Simulation summary

Within r²SCAN, Cu₂PSe₄ (I-42m, No. 121) is found to have a V/N of 23 Å3/atom.
Within r2SCAN+rVV10, F₃Ni (Pm-3m, No. 221) (on the lattice of TiF3) is found to have a ⟨v_F⟩ of 1.368 10⁵ m/s and a spin polarisation near the Fermi level of -71.29 %.